Task: estimate the r²SCAN result for Co1 Cu2 Ti1 [P4mm].
Answer: mean Fermi velocity 2.982 10⁵ m/s, Drude plasma energy (mean over directions) 3.570 eV, Drude plasma energy (in the basal plane) 4.161 eV, Drude plasma energy (along c) 1.901 eV, resistivity times mean free path, ρλ (mean over directions) 15.17 10⁻¹⁶ Ω m² and resistivity times mean free path, ρλ (in the basal plane) 11.20 10⁻¹⁶ Ω m²

Q: What does GGA-PBEsol give for B11 TiAg [P4/nmm] (-1.5% biaxial strain in the (001) plane) (remark: doubtful)?
A: The mean Fermi velocity is 2.406 10⁵ m/s and the energy relative to the unstrained cell is 4.055 meV/atom.

Task: estimate the rVV10 result for Ag1 Pd1 [P4/mmm] (using the PdZn cell parameters).
Answer: mean Fermi velocity 5.063 10⁵ m/s, Drude plasma energy (mean over directions) 6.345 eV, Drude plasma energy (in the basal plane) 6.493 eV, Drude plasma energy (along c) 6.039 eV, resistivity times mean free path, ρλ (mean over directions) 10.49 10⁻¹⁶ Ω m² and resistivity times mean free path, ρλ (in the basal plane) 9.541 10⁻¹⁶ Ω m²

Task: estimate the r²SCAN result for C1 N1 Ti1 W1 [P4/mmm] (remark: doubtful).
Answer: mean Fermi velocity 6.880 10⁵ m/s

Q: What does GGA-PBE give for β1-trinickel silicide (pressurized to 1.5 GPa)?
A: The mean Fermi velocity is 1.667 10⁵ m/s.

Q: What does GGA-PBEsol give for SrSi (strontium monosilicide) [Cmcm] (remark: doubtful)?
A: The mean Fermi velocity is 3.556 10⁵ m/s.

Task: estimate the LDA result for B2 ZrOs (remark: doubtful).
Answer: mean Fermi velocity 7.162 10⁵ m/s

Q: What does GGA-PBEsol give for SnSb [Fm-3m] (on the lattice of SnAs)?
A: The mean Fermi velocity is 15.71 10⁵ m/s, the Drude plasma energy (mean over directions) is 9.803 eV and the resistivity times mean free path, ρλ (mean over directions) is 8.374 10⁻¹⁶ Ω m².

Q: What does LDA give for L12 scandium trialuminide (remark: doubtful)?
A: The mean Fermi velocity is 7.735 10⁵ m/s.

Q: What does MS2 give for TaMo [Pm-3m] (remark: doubtful)?
A: The mean Fermi velocity is 8.044 10⁵ m/s.

Task: estimate the LDA result for nickeline (nickel arsenide) [P6_3/mmc] (remark: doubtful).
Answer: mean Fermi velocity 5.533 10⁵ m/s

Q: What does GGA-PBE give for Ag (silver)?
A: The mean Fermi velocity is 13.88 10⁵ m/s, the Drude plasma energy (mean over directions) is 8.974 eV and the resistivity times mean free path, ρλ (mean over directions) is 8.692 10⁻¹⁶ Ω m².
In the lab, it shows a plasma energy of 9.12 eV (Drude model).

Task: estimate the LDA result for Ga1 H1 Pb1 Sn1 [P3m1].
Answer: mean Fermi velocity 5.843 10⁵ m/s

Task: estimate the GGA-PBEsol result for L10 AuCu [P4/mmm] (remark: doubtful).
Answer: mean Fermi velocity 9.928 10⁵ m/s

Q: What does AM05 give for In3 Lu1 [Pm-3m] (remark: doubtful)?
A: The mean Fermi velocity is 7.330 10⁵ m/s.

Q: What does PBE+D3(BJ) give for HfSeTe [R3m]?
A: The mean Fermi velocity is 2.363 10⁵ m/s.